1. Si(100)-(2×1), with one Cl on each dimer atom, one impact of a neutral 50 eV Ar atom, incident at 30° from the normal, on a line that passes 1.19 Å from Cl 1.9 Å above the top and 1.03 Å from Si 1.2 Å below the top, slab at 0 K, at the moment of the greatest force on the projectile: r2SCAN+rVV10 on r2SCAN geometries (remark: not checked against measurements; one trajectory, not a mean) potential energy relative to the slab at rest and the projectile at infinity 12.32 eV